MnTmGe(10-10) surface in #189, Tm-terminated, with Ge beneath by r²SCAN -> γ<sub>avg</sub> 1.53 J/m^2, average isotropic surface stress (positive = tensile) 0.7 N/m
zinc-blende ZnSe in #216, pair made of chlorine incorporated on the selenium sublattice and chlorine incorporated on the selenium sublattice (ClSe–ClSe) by HSE -> association energy (positive means attraction) for (Cl<sub>Se</sub>-Cl<sub>Se</sub>)<sup>••</sup> formed from Cl<sub>Se</sub><sup>•</sup> + Cl<sub>Se</sub><sup>•</sup> -0.37 eV